Computed values

Compound & Symmetry & Case & Functional & Remark & Result \\
\hline
cubic perovskite BaRuO$_{3}$ & Pm$\bar{3}$m & shear strain of +1.5% between the [110] and [001] directions & DFT (PBE) & doubtful & strain energy 0.819 meV per atom; τ 1.292 GPa \\
Te$_{2}$As$_{2}$S & C2/m & +2.4% equibiaxial strain in (100) & DFT-LDA & - & strain energy 8.458 meV per atom; mean biaxial stress (tension positive) 2.111 GPa \\